CaNi4Sn2 (space group I4/mcm), r2SCAN structure by r²SCAN+SOC → ⟨vF⟩ 3.77 ×10⁵ m/s
B33 TiNi, r2SCAN structure, axes a < c < b by HSE06 → ⟨vF⟩ 4.97 ×10⁵ m/s
TiNiSi-type LaPtSn, r2SCAN structure, axes b < a < c by r²SCAN+SOC → ⟨vF⟩ 3.50 ×10⁵ m/s
La5Ni6In11 (space group Cmmm), r2SCAN structure, axes c < a < b by PBEsol → ⟨vF⟩ 3.29 ×10⁵ m/s
YCuPb (space group P63mc), r2SCAN structure by PBEsol → ⟨vF⟩ 5.65 ×10⁵ m/s
Mo2BC (space group Cmcm), r2SCAN structure, axes c < a < b by r2SCAN (remark: the lattice has imaginary phonons at 295 K in one or more functionals) → ⟨vF⟩ 5.42 ×10⁵ m/s
La2Rh2In (space group P4/mbm), r2SCAN structure by HSE06 → ⟨vF⟩ 4.60 ×10⁵ m/s
NbBe3 (space group R-3m), r2SCAN structure by HSE06 → ⟨vF⟩ 5.17 ×10⁵ m/s